Simulation summary

Boltzmann equation in r²SCAN+U, with O's mass set to 160 gives SrV2O5 (Pmmn) (temperature: 300, grain: 50, mass of: O, mass: 160.0) (remark: without scattering by spins) a lattice thermal conductivity along b at 300 K by the Boltzmann equation in r2SCAN+U, with one element's mass changed of 3.45 W/(m K), a lattice thermal conductivity along c at 300 K by the Boltzmann equation in r2SCAN+U, with one element's mass changed of 2.19 W/(m K) and a mean lattice thermal conductivity in grains of 50 nm at 300 K by the Boltzmann equation in r2SCAN+U, with one element's mass changed of 2.33 W/(m K).

Boltzmann equation in r²SCAN+U, with Ta's mass set to 92.9 predicts that Fe1 Mg2 O8 Ta2 (C2/c, monoclinic) (temperature: 300, mass of: Ta, mass: 92.9) (remark: without scattering by spins) has a lattice thermal conductivity along b at 300 K by the Boltzmann equation in r2SCAN+U, with one element's mass changed of 4.95 W/(m K) and a lattice thermal conductivity along c at 300 K by the Boltzmann equation in r2SCAN+U, with one element's mass changed of 6.04 W/(m K).

Boltzmann equation in r²SCAN+U, with Ca's mass set to 87.6 predicts that RaCaCu2O4 (P4/mmm) (temperature: 300, grain: 50, mass of: Ca, mass: 87.6) (remark: without scattering by spins) has a lattice thermal conductivity along b at 300 K by the Boltzmann equation in r2SCAN+U, with one element's mass changed of 5.51 W/(m K), a lattice thermal conductivity along c at 300 K by the Boltzmann equation in r2SCAN+U, with one element's mass changed of 2.55 W/(m K) and a mean lattice thermal conductivity in grains of 50 nm at 300 K by the Boltzmann equation in r2SCAN+U, with one element's mass changed of 3.08 W/(m K).

Boltzmann equation in r²SCAN+U, with Mn's mass set to 24.3 predicts that MnAl2O4 spinel (Fd-3m) (temperature: 300, mass of: Mn, mass: 24.3) (remark: without scattering by spins) has a lattice thermal conductivity along b at 300 K by the Boltzmann equation in r2SCAN+U, with one element's mass changed of 22.14 W/(m K) and a lattice thermal conductivity along c at 300 K by the Boltzmann equation in r2SCAN+U, with one element's mass changed of 22.14 W/(m K).

Boltzmann equation in r²SCAN+U, with Ge's mass set to 28.1 predicts that spinel Ni₂GeO₄ (temperature: 300, mass of: Ge, mass: 28.1) (remark: without scattering by spins) has a lattice thermal conductivity along b at 300 K by the Boltzmann equation in r2SCAN+U, with one element's mass changed of 33.81 W/(m K) and a lattice thermal conductivity along c at 300 K by the Boltzmann equation in r2SCAN+U, with one element's mass changed of 33.81 W/(m K).

Boltzmann equation in r²SCAN+U, with Sn's mass set to 47.9 predicts that ordered Ni₂Sn₀.₅Ge₀.₅O₄ (Immm, orthorhombic) (temperature: 300, mass of: Sn, mass: 47.9) (remark: without scattering by spins) has a lattice thermal conductivity along b at 300 K by the Boltzmann equation in r2SCAN+U, with one element's mass changed of 8.31 W/(m K) and a lattice thermal conductivity along c at 300 K by the Boltzmann equation in r2SCAN+U, with one element's mass changed of 8.12 W/(m K).

Boltzmann equation in r²SCAN+U, with Ta's mass set to 92.9 gives Cu2 O7 Ta2 (P1̄, triclinic) (temperature: 300, grain: 50, mass of: Ta, mass: 92.9) (remark: without scattering by spins) a lattice thermal conductivity along b at 300 K by the Boltzmann equation in r2SCAN+U, with one element's mass changed of 1.85 W/(m K), a lattice thermal conductivity along c at 300 K by the Boltzmann equation in r2SCAN+U, with one element's mass changed of 1.79 W/(m K) and a mean lattice thermal conductivity in grains of 50 nm at 300 K by the Boltzmann equation in r2SCAN+U, with one element's mass changed of 1.75 W/(m K).

Boltzmann equation in r²SCAN+U, with Ba's mass set to 300 gives Ba2 Cr1 Nb1 O6 (P6₃/mmc, hexagonal) (temperature: 300, mass of: Ba, mass: 300.0) (remark: without scattering by spins) a lattice thermal conductivity along b at 300 K by the Boltzmann equation in r2SCAN+U, with one element's mass changed of 4.83 W/(m K) and a lattice thermal conductivity along c at 300 K by the Boltzmann equation in r2SCAN+U, with one element's mass changed of 4.67 W/(m K).

Boltzmann equation in r²SCAN+U, with Ti's mass set to 178.5 gives TiV2O4 (Fd-3m) (temperature: 300, mass of: Ti, mass: 178.5) (remark: without scattering by spins) a lattice thermal conductivity along b at 300 K by the Boltzmann equation in r2SCAN+U, with one element's mass changed of 26.37 W/(m K) and a lattice thermal conductivity along c at 300 K by the Boltzmann equation in r2SCAN+U, with one element's mass changed of 26.37 W/(m K).

Boltzmann equation in r²SCAN+U, with O's mass set to 51 predicts that Co2 Fe1 O4 (Imma, orthorhombic) (temperature: 300, grain: 50, mass of: O, mass: 51.0) (remark: without scattering by spins) has a lattice thermal conductivity along b at 300 K by the Boltzmann equation in r2SCAN+U, with one element's mass changed of 20.36 W/(m K), a lattice thermal conductivity along c at 300 K by the Boltzmann equation in r2SCAN+U, with one element's mass changed of 18.86 W/(m K) and a mean lattice thermal conductivity in grains of 50 nm at 300 K by the Boltzmann equation in r2SCAN+U, with one element's mass changed of 8.76 W/(m K).

Boltzmann equation in r²SCAN+U, with Na's mass set to 108 gives Mn3 Na2 O7 (P1̄, triclinic) (temperature: 300, grain: 50, mass of: Na, mass: 108.0) (remark: without scattering by spins) a lattice thermal conductivity along b at 300 K by the Boltzmann equation in r2SCAN+U, with one element's mass changed of 3.23 W/(m K), a lattice thermal conductivity along c at 300 K by the Boltzmann equation in r2SCAN+U, with one element's mass changed of 4.48 W/(m K) and a mean lattice thermal conductivity in grains of 50 nm at 300 K by the Boltzmann equation in r2SCAN+U, with one element's mass changed of 2.91 W/(m K).

Boltzmann equation in r²SCAN+U, with W's mass set to 55.9 gives γ-Fe₂WO₆ (temperature: 300, mass of: W, mass: 55.9) (remark: without scattering by spins) a lattice thermal conductivity along b at 300 K by the Boltzmann equation in r2SCAN+U, with one element's mass changed of 4.07 W/(m K) and a lattice thermal conductivity along c at 300 K by the Boltzmann equation in r2SCAN+U, with one element's mass changed of 6.57 W/(m K).

Boltzmann equation in r²SCAN+U, with O's mass set to 64 gives Mg1 O3 V1 (Cmcm, orthorhombic) (temperature: 300, mass of: O, mass: 64.0) (remark: without scattering by spins) a lattice thermal conductivity along b at 300 K by the Boltzmann equation in r2SCAN+U, with one element's mass changed of 6.48 W/(m K) and a lattice thermal conductivity along c at 300 K by the Boltzmann equation in r2SCAN+U, with one element's mass changed of 10.03 W/(m K).

Boltzmann equation in r²SCAN+U, with Ca's mass set to 87.6 gives Ca3Mo2O7 (Cc) (temperature: 300, mass of: Ca, mass: 87.6) (remark: without scattering by spins) a lattice thermal conductivity along b at 300 K by the Boltzmann equation in r2SCAN+U, with one element's mass changed of 4.26 W/(m K) and a lattice thermal conductivity along c at 300 K by the Boltzmann equation in r2SCAN+U, with one element's mass changed of 4.73 W/(m K).

Boltzmann equation in r²SCAN+U, with Cr's mass set to 69.7 gives mcconnellite (CuCrO₂) (temperature: 300, grain: 20, mass of: Cr, mass: 69.7) (remark: without scattering by spins) a lattice thermal conductivity along b at 300 K by the Boltzmann equation in r2SCAN+U, with one element's mass changed of 61.24 W/(m K), a lattice thermal conductivity along c at 300 K by the Boltzmann equation in r2SCAN+U, with one element's mass changed of 73.30 W/(m K) and a mean lattice thermal conductivity in grains of 20 nm at 300 K by the Boltzmann equation in r2SCAN+U, with one element's mass changed of 12.75 W/(m K).

Boltzmann equation in r²SCAN+U, with Ni's mass set to 183.8 predicts that inverse spinel NiFe₂O₄ (Imma, orthorhombic) (temperature: 300, mass of: Ni, mass: 183.8) (remark: without scattering by spins) has a lattice thermal conductivity along b at 300 K by the Boltzmann equation in r2SCAN+U, with one element's mass changed of 21.71 W/(m K) and a lattice thermal conductivity along c at 300 K by the Boltzmann equation in r2SCAN+U, with one element's mass changed of 20.23 W/(m K).